DFT results

Q: What does hybrid DFT (HSE06) give for tantalum substituting for hafnium neighboring zirconium substituting for hafnium in monoclinic HfO2 (P21/c, #14) (charge -1, spin 1, about C1 symmetry, nucleus: Ta with 7 O at 2.10 to 2.26 Å, part of the defect and with the most spin) (remark: transition-metal guests' couplings missed their lab check; much of the isotropic part may be the PAW potential's error; the PAW potential made test molecules' isotropic parts too large; the orbital term is left out, and may be large; the isotropic part lacks core polarization; in a test radical the isotropic part was over 25% off the all-electron value)?
A: The ¹⁸¹Ta isotropic hyperfine constant a is -420 MHz.

Task: estimate the PBEsol on HSE06 geometries result for F on O's site next to Ta on Hf's site in HfZrO4 (Pc) (polar orthorhombic phase, Hf and Zr in alternate (001) planes, charge -1, spin 1/2, on the O site with 2 Hf and 2 Zr at a mean 2.19 Å, about C1 symmetry, nucleus: Ta with 6 O at 1.99 to 2.42 Å and 1 Zr at 2.91 Å, part of the defect and with the most spin) (remark: transition-metal guests' couplings missed their lab check; this charge is never the stable one; much of the isotropic part may be the PAW potential's error; the PAW potential made test molecules' isotropic parts too large; the orbital term is left out, and may be large; the isotropic part lacks core polarization).
Answer: ¹⁸¹Ta isotropic hyperfine constant a -55.3 MHz